crystal  symmetry  case  theory  N↑ − N↓ in the atom's Voronoi cell [electrons]
monoclinic HfO2  P21/c  Al on Hf's site next to N on O's site, charge +3, spin 1/2, on the O site with 3 Hf at a mean 2.08 Å, about C1 symmetry, nucleus: Hf with 7 O at 2.02 to 2.38 Å, 3.36 Å from the atom with the most spin  DD-PBE0 on HSE06 geometries  0.004
rutile O2Sn  P4_2/mnm  Al at the Sn position (Al_{Sn}), charge 0, spin 1/2, about C2v symmetry, nucleus: Sn with 6 O at 2.06 to 2.09 Å, 4.14 Å from the atom with the most spin, mean of 4 alike  HSE06  0.000